DFT results

## NaYGeO4 in Pnma
DFT-r2SCAN results
rate of change of the band gap with pressure: 35.2 meV/GPa
calculated band gap volume deformation potential: -3.38 eV
calculated derivative of the smallest direct gap with respect to ln V: -3.81 eV
hydrostatic bulk modulus: 95.8 GPa

## BiAl(BO3)2 in C2, monoclinic
DFT-r2SCAN results
rate of change of the band gap with pressure: -41.5 meV/GPa
calculated band gap volume deformation potential: 0.50 eV
calculated derivative of the smallest direct gap with respect to ln V: -1.36 eV
hydrostatic bulk modulus: 12.0 GPa

## CaSnB12 in Fm-3m
DFT-r2SCAN results
rate of change of the band gap with pressure: -15.6 meV/GPa
calculated band gap volume deformation potential: 2.43 eV
calculated derivative of the smallest direct gap with respect to ln V: 2.43 eV
hydrostatic bulk modulus: 156 GPa

## La3CuGeS7 in P63, hexagonal
DFT-r2SCAN results
rate of change of the band gap with pressure: -9.1 meV/GPa
calculated band gap volume deformation potential: 0.59 eV
calculated derivative of the smallest direct gap with respect to ln V: 0.23 eV
hydrostatic bulk modulus: 64.5 GPa

## ZrIrSb in F-43m, cubic
DFT-r2SCAN results
rate of change of the band gap with pressure: 5.8 meV/GPa
calculated band gap volume deformation potential: -0.95 eV
calculated derivative of the smallest direct gap with respect to ln V: -9.66 eV
hydrostatic bulk modulus: 162 GPa

## ordered MnIn0.5Ga0.5O3 in R3, rhombohedral
r²SCAN+U results
rate of change of the band gap with pressure: -10.8 meV/GPa
calculated band gap volume deformation potential: 2.04 eV
calculated derivative of the smallest direct gap with respect to ln V: 2.06 eV
logarithmic volume derivative of the magnetic moment: 0.20
hydrostatic bulk modulus: 188 GPa

## CaCuCrTe3 in P21/m, monoclinic
r²SCAN+rVV10 results
rate of change of the band gap with pressure: 43.2 meV/GPa
calculated band gap volume deformation potential: -1.96 eV
calculated derivative of the smallest direct gap with respect to ln V: 0.18 eV
logarithmic volume derivative of the magnetic moment: 0.47
hydrostatic bulk modulus: 45.4 GPa

## BaAg2SiSe3S in P1
r²SCAN+rVV10 results
rate of change of the band gap with pressure: -44.0 meV/GPa
calculated band gap volume deformation potential: 1.79 eV
calculated derivative of the smallest direct gap with respect to ln V: 1.84 eV
hydrostatic bulk modulus: 40.7 GPa